Calculated properties

pristine Ta(110), ordered monolayer of the thiol C11H22S (R-SH → RS* + ½ H2, R = undec-10-enyl), 3.72 × 10¹⁴ molecules/cm², 2 per cell by BEEF-vdW on rev-vdW-DF2 geometries (remark: not checked against measurements) -> SAM formation energy per molecule vs the unfunctionalized surface and gas-phase precursor (negative if exothermic) -3.24 eV, WF of the uncoated surface 5.00 eV
tetragonal strontium titanium oxide, vacancy–H defect pair (V_Ti–H_i), charge -3, C1 but nearly Cs symmetry, local vibrational mode: the only one, mainly a stretch of O-H by r²SCAN (remark: the perfect host has unstable modes in r2SCAN) -> ω_harm 3612 cm-1, ω_harm (defect H → D) 2630 cm-1, ω_harm (¹⁶O→¹⁸O, one O at 0.97 Å from defect H) 3600 cm-1
transition state of the gas-phase ligand exchange SiH2I2 + Si(CH3)3(N(CH3)2) → SiHI2N(CH3)2 + SiH(CH3)3, singlet PES by ωB97X-D3(BJ) -> incipient Si–H bond distance 1.65 Å, Mayer bond order (MBO) of the Si–H bond being formed 0.50
baddeleyite (zirconium oxide), C–Y defect pair (C_O–Y_Zr), charge +2, spin 1/2, on the O site with 3 Zr at a mean 2.09 Å, about C1 symmetry, nucleus: Zr with 6 O at 2.04 to 2.32 Å and 1 C at 2.54 Å, 2.54 Å from the atom with the most spin by r2SCAN on HSE06 geometries (remark: the isotropic part lacks core polarization; in a test radical the isotropic part was over 25% off the all-electron value) -> b(⁹¹Zr) (axial hf coupling, A∥ = a + 2b) -6.88 MHz
BN (boron nitride) (F-43m), vanadium-for-B substitution, charge 0, spin 1, about Td symmetry, nucleus: N with 3 B at 1.52 Å and 1 V at 1.83 Å, 1.83 Å from the atom with the most spin, mean of 4 alike by PBEsol on HSE06 geometries -> isotropic part of the nitrogen-14 hyperfine tensor -3.28 MHz, dipolar hyperfine coupling T of ¹⁴N (A∥ = A_iso + 2T) -0.31 MHz, e²Qq/h (¹⁴N) -1.96 MHz, net spin within the atom's Voronoi cell 0.024 electrons
amorphous MgSiO3 network, reaction Mg-O + H2 → Mg-H + H-O of one molecule with one Mg-O bond, representative Mg–O bond of 2.03 Å, attacked Mg 5-coordinated by O, leaving O bonded to 1 Si and 2 Mg at 121° and 124° to the bond, reactant complex with the molecule alongside by r2SCAN+rVV10 (remark: a learned potential made the glass) -> Mg(attacked)–O(leaving) distance 2.04 Å, distance between the attacked Mg and the attacking H of the molecule 2.55 Å, r(attacking H···transferred H) 0.75 Å, separation between the departing oxygen and the hydrogen being transferred 2.36 Å
reaction RuO(cymene)* → Ru(cymene)* + O* on Ru(10-11), cymene: p-cymene by rev-vdW-DF2 -> transition-state Ru–O bond length for the bond being broken 2.48 Å, modulus of the imaginary harmonic frequency of the transition structure on a rigid slab 266 cm-1, transition-state net Bader charge of the adsorbate -1.12 e, zero-point energy correction to the forward activation energy -0.03 eV
SiO2(101) (α-cristobalite, 4.9 single silanols/nm²), band of the O-H stretch of hydrogen-bonded OH bonded to La and Si (the higher in wavenumber of 2 such; one mode per cell) at the reacting site before the step La-O-H* + Hf(NMe2)4 → La-O-Hf(NMe2)3* + HNMe2 (earlier: LaCp3 binds at O-H and loses Cp as CpH, then H2O replaces the grafted group's Cp with OH, releasing CpH (twice)), 1.6 nm² per periodic cell by rev-vdW-DF2 (remark: not checked against measurements; other bonds also changed, which the equation doesn't show) -> integrated IR absorption intensity per cell, polarised along the surface normal 400 km/mol
bare monoclinic HfO2(-111), C atom (in C6H16NSi; bonded to 3 H and C; one of 4 alike) of reacted SiH3(NiPr2) (split into C6H16NSi (on O) and H (on Hf)), coverage 0.76 per nm² by r2SCAN ΔSCF on r2SCAN+rVV10 geometries (remark: not checked against measurements; other products may be lower) -> C 1s core-level shift with respect to C bound to 3 H and another C in gaseous SiH3(NiPr2) -0.25 eV, initial-state contribution to the C 1s core-level shift relative to C bonded to 3 H and C in gas-phase SiH3(NiPr2) 0.76 eV
NbB2 (niobium diboride) (P6/mmm), Cl at an interstitial site, HCl and H2 partial pressures of 1 bar each, compound formation neglected by r2SCAN+rVV10 on rescaled r2SCAN geometries (remark: not checked against measurements; the real crystal is probably full of vacancies, unlike this ideal one; the small cell strains the interstitial, raising its energy) -> log₁₀ solubility of Cl (Cl/host atomic ratio) at 100 °C -169.2, log₁₀ solubility of Cl (Cl/host atomic ratio) at 400 °C -96.3, log₁₀ solubility of Cl (Cl/host atomic ratio) at 800 °C -62.4
3C-gallium monophosphide, Mg–Si defect pair (Mg_Ga–Si_Ga), charge 0, atom: P with 1 Si at 2.24 Å, 2 Ga at 2.37 Å and 1 Mg at 2.50 Å, 2.2 Å from the defect by r2SCAN ΔSCF (remark: such values missed their lab check, which had only other elements; one k-point can split like atoms by about 0.3 eV) -> change in phosphorus 2p binding energy from its perfect-crystal value -0.05 eV, P 2p initial-state CLS vs. defect-free bulk -0.17 eV, ΔE_B(P 2p) due to final-state effects (vs. the pristine host) 0.12 eV
w-aluminium nitride, Ge–Li defect pair (Ge_Al–Li_Al), charge +1, spin 1, about C1 symmetry, nucleus: Al with 4 N at 1.86 to 1.90 Å, 4.61 Å from the atom with the most spin by DD-PBE0 on HSE06 geometries (remark: the ground state is unsure) -> ²⁷Al nuclear quadrupole coupling constant (NQCC) -4.00 MHz, net spin within the atom's Voronoi cell -0.002 electrons